DFT results

When UPtSb (uranium platinum antimonide) [Imm2, no. 44] is calculated with PBE, the largest site-resolved magnetic moment is 2.32 Bohr magnetons, the μ_0M_s is 0.00 T, the abs(P(E<sub>F</sub>)) is 0.0 % and the energy advantage of parallel spin alignment over the best alternative arrangement is -45 meV per magnetic atom.

We ran r2SCAN on Cu3Tc4O12 [Im-3] and found that its largest site-resolved magnetic moment is 1.38 Bohr magnetons, its μ_0M_s is 0.07 T and its abs(P(E<sub>F</sub>)) is 35 %.